Calculated properties

compound & space group & system & functional & remark & result \\
\hline
lone Ga adatom on bare anatase TiO$_{2}$(101) & - & - & r2SCAN+rVV10 & - & minimum adatom–O distance in the ground-state adsorption geometry 2.14 Å; adatom height at the lowest-energy site, relative to the outermost atom of the clean surface 1.06 Å; QTAIM (Bader) charge at the minimum-energy site 0.79 e; magnitude of the adatom's Hirshfeld magnetic moment (spin only) at the lowest-energy site 0.00 μ_B \\
pristine (11-20) facet of AlN & - & reaction GaCl3(g) → GaCl2* + Cl* (dissociative adsorption; GaCl2 goes to the Al atom and Cl to the N atom) at two bonded surface atoms (bare Al and bare N), simulation cell of area 1.07 nm² & r2SCAN+rVV10 & its k-points omit Γ, so the gap may be too wide & highest occupied level of the slab relative to the vacuum level before the reaction -6.07 eV; energy of the slab's lowest unoccupied state relative to the vacuum level before reaction -2.03 eV \\
the reaction HCOOH* → CHOH* + O* on Rh(111) precovered with 3.0 PF3 per nm² & - & 1.01 nm² cell & rev-vdW-DF2 & not checked against measurements; an adsorbed state may be short-lived & surface reaction energy ΔE, each adsorbate in its own cell 0.25 eV \\
amorphous In-Ga-Zn oxide (In:Ga:Zn = 3:1:2) & - & O atom (bonded to 3 In; 3.27 Å from the defect) at an O vacancy with one H 3.3 Å away (charge -1; as H on metal; the missing O was bonded to 3 In and 1 Zn; the metals nearest to the vacant site are In at 1.7 Å, In at 2.1 Å, In at 2.5 Å, In at 2.7 Å and Zn at 3.7 Å) & LAK on r2SCAN geometries & such values missed their lab check; a learned potential made the glass; it may ionize in a larger cell; metals trap two of the electrons, and in HSE06 such forms are almost never as stable as charge +1 & ¹⁷O quadrupole coupling C_Q (eQV_zz/h) 3.92 MHz \\
h-BN & P63/mmc & C on B's site next to Si on B's site, at the measured lattice, charge +1, spin 1/2, about C1 symmetry, nucleus: B with 3 N at 1.41 to 1.51 Å, 2.62 Å from the atom with the most spin & DD-PBE0 on HSE06 geometries & - & isotropic component of the boron-11 hyperfine interaction -2.34 MHz; dipolar hyperfine coupling T of ¹¹B (A∥ = a$_{iso}$ + 2T) -0.61 MHz; nuclear quadrupole coupling constant of ¹¹B 3.54 MHz; N↑ − N↓ in the atom's Voronoi cell 0.004 electrons \\
polar orthorhombic HfO$_{2}$ & Pca2$_{1}$ & substitutional N impurity at the O site, charge +3, at a 3-fold site of O, C1 symmetry, local vibrational mode: the highest of 2, mainly a stretch of O-N & r²SCAN & its lab check passed, but had no case like this & mode frequency (harmonic) 930 cm^-1; ν̃_harm (¹⁴N → ¹⁵N at the defect's N) 911 cm^-1; harmonic wavenumber after ¹⁶O → ¹⁸O isotopic substitution of one oxygen atom 1.45 Å from the defect's nitrogen 916 cm^-1 \\
CO on the bare Si(111) (2×2) adatom–rest-atom surface & - & undissociated, 0.65 molecules/nm² & HSE06-D3//r2SCAN+rVV10 & the same calculation in r2SCAN+rVV10 missed its lab check; at best metastable, as a reacted form is lower in r2SCAN+rVV10 & ΔE$_{ads}$ (negative means binding) -0.19 eV \\
decomposition of SiH$_{2}$Cl$_{2}$* to SiHCl$_{2}$* + H* over silicon-terminated Mo$_{3}$Si(110) with preadsorbed oxygen (17.0 atoms/nm²) & - & A = 1.35 nm² & optB88-vdW//rev-vdW-DF2 & the same calculation in rev-vdW-DF2 missed its lab check on clean surfaces' barriers; the surface itself rearranges; the layer rearranges into a lower form than its reference; it may split as it lands; the layer has a lower arrangement that the search missed; the barrier may be too high, as the path starts above the reactants' lowest state; counts from the reactant's rearranged layer; the top may be too high, as its layer is in a higher form than the reactant's; the search may have missed a lower arrangement of the layer; may include a further rebuilding of the surface & reaction barrier measured from the adsorbed reactant 6.45 eV \\
reaction Ni(CO)$_{4}$(g) + 2 Si$_{2}$H$_{6}$(g) → NiSi$_{2}$(s) + 4 CO(g) + 2 H$_{2}$(g) + 2 SiH$_{4}$(g), per Ni(CO)$_{4}$ consumed & - & - & ωB97M(2) with measured sublimation enthalpies and rev-vdW-DF2's formation energy of the solid & the same calculation in ωB97M-V missed its lab check & enthalpy of reaction at 298 K 2.19 eV \\
H-terminated Ge(001)-(2×1) & - & reaction GeH3SiH3(g) + H* → GeH3* + SiH4(g) (exchange with a surface group; the molecule's Ge atom gives one of its own H atoms to the leaving group, and takes the surface's) at a surface Ge atom, surface supercell of 2.56 nm² & ωB97M-V//r2SCAN+rVV10 & not checked against measurements; the saddle covers only part of the step & E$_{a}$ (relative to the adsorbed state) 1.61 eV; E$_{TS}$ relative to separated reactants 1.10 eV; backward barrier from the adsorbed products 1.82 eV; energetic span δE, max(E$_{j}$ − E$_{i}$) with state j after state i, desorption included 1.61 eV \\
cristobalite-like GeSe$_{2}$ & I-42d & substitutional Re impurity at the Ge site, μ_Re − μ_Re(elemental) = 0 eV, μ_Ge − μ_Ge(elemental) = 0 eV & r2SCAN+rVV10 with HSE06 band edges & the defect may not keep this charge in a larger cell; an unsure finite-size correction; not checked against measurements & formation energy (charge -4, Fermi level at VBM) 10.16 eV \\
Ti5Si3 & P63/mcm & Cl on Si's site near Si on Ti's site, replacing one 4d Ti atom & RPBE + defect scattering theory & not checked against measurements; only the initial slope, as a whole at.% may add far less; probably only metastable against splitting into two defects & Δρ$_{0}$,avg/c in the dilute limit 96.2 μΩ cm per at.% \\